methylated amorphous SiO₂ as a model for SiOCH, with 2.8 Si–CH₃ nm⁻² and 1.4 OH nm⁻², phenylphosphonic acid adsorbed, surface cell area 1.45 nm² | ωB97M-V//r²SCAN+rVV10 (remark: not checked against measurements; one patch of a glass that a learned potential made; the slab may have a lower form) | molecular adsorption energy (negative if bound): -1.46 eV